First-principles data

Mg₂Zn₄Se₃Te₃ (P3m1) | DFT (PBEsol) (remark: without LO-TO splitting) | highest optical phonon frequency at Γ: 313 cm^-1